Sr2NiCu3Ga2 (R3m, rhombohedral)
functional: r²SCAN+rVV10
magnetization M: 0.00 Bohr magnetons per atom

Pd2CuIn (I4/mmm, tetragonal)
functional: DFT-PBEsol
magnetization M: 0.00 Bohr magnetons per atom